beta′-MoO₃, Zr_Mo defect (site 2 of 2), 1 in 8
functional: HSE06 hybrid DFT
remark: doubtful: the cell isn't fully relaxed
substitution energy: -0.40 eV

Cd₆S₄SeTe in P1, Mn_Cd defect (next to 2 S, 1 Se and 1 Te), 1 in 12
functional: r2SCAN+rVV10
substitution energy: -0.43 eV

NbO in Pm3̄m, Sc_Nb defect, 1 in 12
functional: N12
substitution energy: -1.42 eV

TiVInC in P3̄m1, Zn_In defect, 1 in 8
functional: r2SCAN meta-GGA
substitution energy: 0.19 eV

PbSnO₃ in R3̄, Bi_Sn defect, 1 in 8
functional: r2SCAN meta-GGA
substitution energy: 3.26 eV

Pd₂Sn in Pnma, Bi_Sn defect, 1 in 8
functional: DFT (PBEsol)
substitution energy: 1.22 eV

CaYAgCu in F4̄3m, Zn_Ag defect, 1 in 8
functional: SG4
substitution energy: -0.02 eV

Pd₂BiTe₃ in P3̄m1, P_Te defect, 1 in 18
functional: AM05
remark: doubtful: it includes the strain energy of another functional's geometry
substitution energy: 0.68 eV

G-phase Ti₆Co₇Al₁₆, Zn_Co defect (site 1 of 2), 1 in 7
functional: HSE06 hybrid DFT
substitution energy: 0.80 eV

TiTaWAl in F4̄3m, Zr_Ti defect, 1 in 8
functional: PET-OMat-S (machine-learned potential)
substitution energy: 0.41 eV

Mg₆RhAg in C2/m, Zn_Mg defect (13-fold site), 1 in 24
functional: DFT-LDA
remark: doubtful: it includes the strain energy of another functional's geometry
substitution energy: 0.24 eV

Ir₂Co₃ in I4/mmm, Ni_Ir defect, 1 in 10
functional: MACE-MPA-0 (machine-learned potential)
substitution energy: -0.06 eV

Cd₃Zn₅S₅Se₃ in Cm, P_Se defect (next to 2 Cd and 2 Zn), 1 in 6
functional: r2SCAN meta-GGA
substitution energy: 2.08 eV

Zr6C2NSe3 in C2/m, Cl substituting for Se (site 1 of 2), 1 in 9
functional: MACE-MPA-0 (machine-learned potential)
substitution energy: 0.37 eV

MnFe₂Cd in P4/mmm, Mg_Mn defect, 1 in 8
functional: r2SCAN meta-GGA
substitution energy: 0.18 eV

NbW₆Mo in Cmmm, Cr_W defect (site 2 of 3), 1 in 24
functional: r2SCAN+rVV10
substitution energy: 0.65 eV

AuI in Fddd, Cl_I defect, 1 in 16
functional: HSE06 hybrid DFT
remark: doubtful: it includes the strain energy of another functional's geometry
substitution energy: -0.12 eV

L12 Fe₃Ga in Pm3̄m, Mo_Ga defect, 1 in 8
functional: SOGGA
remark: doubtful
substitution energy: 1.36 eV

YSc₂N₃ in Cmcm, As_N defect (next to 2 Sc and 3 Y), 1 in 18
functional: HSE06 hybrid DFT
substitution energy: 3.32 eV

Ru3Co5Si8 in R3, Pt substituting for Co (next to 7 Si), 1 in 10
functional: BLYP
remark: doubtful: it includes the strain energy of another functional's geometry
substitution energy: 0.25 eV

LaMnAl₁₁ in P1̄, Ni_Al defect (next to 10 Al), 1 in 22
functional: r2SCAN+rVV10
substitution energy: -1.59 eV

HfAlC2 in P4/mmm, Sn substituting for Al, 1 in 8
functional: MACE-MPA-0 (machine-learned potential)
substitution energy: 1.43 eV

InGa₄Al₃Sb₈ in Cm, Se_Sb defect (site 2 of 8), 1 in 24
functional: PET-OMat-S (machine-learned potential)
substitution energy: -0.74 eV

chalcopyrite AgInS2 in I-42d, Cd substituting for Ag, 1 in 8
functional: HSE06 hybrid DFT
remark: doubtful: it includes the strain energy of another functional's geometry
substitution energy: 0.24 eV

SrCa₂Cu₂ in P4/mbm, K_Sr defect, 1 in 6
functional: r2SCAN+D4
substitution energy: 0.86 eV

Ti₂Ru in I4/mmm, Ta_Ti defect, 1 in 18
functional: r2SCAN meta-GGA
substitution energy: 0.06 eV

In₂Ga₃As₃Sb₂ in Cm, Sn_As defect (site 1 of 3), 1 in 9
functional: r2SCAN+D3(BJ)
remark: doubtful
substitution energy: 1.14 eV

YbMgSn in P31m, Ga_Sn defect (next to 3 Mg and 6 Yb), 1 in 9
functional: r2SCAN+D3(BJ)
remark: doubtful: it includes the strain energy of another functional's geometry
substitution energy: 1.01 eV

V₃Ni in Pm3̄n, Bi_Ni defect, 1 in 8
functional: DFT-LDA
remark: doubtful: it includes the strain energy of another functional's geometry
substitution energy: 2.32 eV

Cd₄SSe₃ in P3m1, Hg_Cd defect (site 3 of 8), 1 in 24
functional: r2SCAN+rVV10
substitution energy: 1.04 eV

RbCu₂Br₃ in Cmcm, I_Br defect (4-fold site), 1 in 12
functional: SOGGA
remark: doubtful: it includes the strain energy of another functional's geometry
substitution energy: 0.21 eV

Be₂Cd₂Zn₃S₇ in Cm, In_Cd defect (site 2 of 2), 1 in 6
functional: DFT (PBEsol)
substitution energy: 1.34 eV